Q: What does r²SCAN give for scheelite LaNbO₄ (+0.8% biaxial strain in the (001) plane)?
A: The total (electronic + ionic) dielectric constant is 16.8.
Experiment gives unstrained LaNbO4 (C2/c) a static permittivity of 19.3 (ceramic, at microwave frequency).

Q: What does HSE give for TiCoMo (Imma, No. 74)?
A: The minimum optical phonon frequency ω_min at the Γ point (imaginary modes negative) is 53.40 cm^-1.

Q: What does r²SCAN give for TiNb₂Mo₃ (Cmm2, No. 35) (+3.6% biaxial strain in the (100) plane)?
A: The minimum optical phonon frequency ω_min at the Γ point (imaginary modes negative) is 59.17 cm^-1.

Task: estimate the r²SCAN result for NaCaAt₃ (P6₃/mmc, No. 194) (at 3 GPa).
Answer: minimum optical phonon frequency ω_min at the Γ point (imaginary modes negative) -70.73 cm^-1, orientationally averaged electronic relative permittivity εr,∞ 4.190, direction-averaged n(0) 2.047 and extraordinary minus ordinary refractive index -0.060

Q: What does PET-OMAD-S+D3(BJ) (machine-learned potential) give for Li2MgSnSe4 (P2/m)?
A: The Hill shear modulus is 35.12 GPa, the Hill Young's modulus EH is 85.05 GPa, the Poisson's ratio νH in the Hill approximation is 0.211, the polycrystalline longitudinal sound velocity is 4.336 km s⁻¹, the vt (polycrystal) is 2.625 km s⁻¹ and the θD from elastic constants is 322.3 K.

Task: estimate the HSE result for Sn₂OFBr (Cmme, No. 67) (+1.8% shear strain between [010] and [001]).
Answer: computed energy band gap 2.44 eV

Q: What does HSE give for Ga₂AlBP₄ (P3m1, No. 156) (remark: doubtful: it includes the strain energy of another functional's geometry)?
A: The formation energy is -0.34 eV/atom.

Q: What does rVV10 give for PdSnSe₃ (C2/m, No. 12)?
A: The V/N is 27.3 Å3/atom.

Task: estimate the DD-RSH-CAM result for Na₃Sr₃P₂Sb (P6̄2m, No. 189).
Answer: computed minimum direct band gap 1.557 eV

Task: estimate the WC result for Hf₂TiSiO₈ (I4̄m2, No. 119) (at 9 GPa).
Answer: computed energy band gap 3.84 eV

Q: What does vdW-DF give for ScIr₂Ga₂ (I4/mmm, No. 139)?
A: The D(E) averaged from about 0.2 eV below to about 0.2 eV above EF is 0.539 states/eV per atom.

Task: estimate the HSE result for Ta₃ZrC₄ (Pmmm, No. 47).
Answer: D(E) averaged from about 0.2 eV below to about 0.2 eV above EF 0.266 states/eV per atom, Hill shear modulus 234.2 GPa, Hill Young's modulus EH 565.1 GPa, Poisson's ratio νH in the Hill approximation 0.207, polycrystalline longitudinal sound velocity 7.143 km s⁻¹ and vt (polycrystal) 4.343 km s⁻¹